{"formula": "In8AlGaAs10 (indium aluminum gallium arsenide)", "sg": "#6", "xc": "PBE0", "remark": "doubtful: it includes the strain energy of another functional's geometry", "energy relative to the composition-weighted average of In4GaAs5 and In4AlAs5 in their R3m forms [meV/atom]": 0.375}